Calculated properties

| formula | space group | case | functional | result |
|---|---|---|---|---|
| alpha-alumina | R-3c, No. 167 | C-on-Al substitution adjacent to a C-on-Al substitution (C_Al–C_Al), defect charge +2, local symmetry Ci | RPBE at r2SCAN's lattice | average C–O distance over 2 neighbors for the second of the defect's two C atoms 1.297 angstrom; average C–O bond length over 2 bonds to one of the two C atoms in the defect 1.297 angstrom |
| monoclinic hafnium oxide | P2_1/c, No. 14 | C-on-O substitution adjacent to a Mg-on-Hf substitution (C_O–Mg_Hf), charge state +1, 3-fold coordinated O site, C1 symmetry | RPBE at r2SCAN's lattice | average distance between the defect C atom and 2 neighboring O atoms 1.435 angstrom |
| monoclinic gallium oxide | - | interstitial C (C_i), charge state +2, C1 symmetry | RPBE at r2SCAN's lattice | average distance between the defect C atom and 2 neighboring O atoms 1.295 angstrom |
| alpha-quartz silica | P3_221, No. 154 | C-on-Si substitution adjacent to a F-on-O substitution (C_Si–F_O), charge state -1, C1 symmetry | RPBE at r2SCAN's lattice | average distance between the defect C atom and 2 neighboring O atoms 1.417 angstrom; length of the defect's F-Si bond 1.669 angstrom |
| ordered Hf0.5Zr0.5O2 | Pc, No. 7 | C-on-O substitution adjacent to a Si-on-Hf substitution (C_O–Si_Hf), polar ortho. phase, Hf and Zr (001) planes stacked alternately, O site of coordination number 4, net charge +4, C1 defect symmetry | RPBE at r2SCAN's lattice | average distance between the defect C atom and 2 neighboring O atoms 1.286 angstrom; average distance between the defect Si atom and 2 neighboring O atoms 1.677 angstrom |
| monoclinic ZrO2 | P21/c | C on O's site next to Ti on Zr's site, charge +2, at a 3-fold site of O, C1 symmetry | PBEsol at r2SCAN's lattice | average distance between the defect C atom and 2 neighboring O atoms 1.468 angstrom |
| bixbyite indium oxide | - | C-on-O substitution (C_O), charge state +2, C1 symmetry | RPBE at r2SCAN's lattice | average distance between the defect C atom and 2 neighboring O atoms 1.294 angstrom |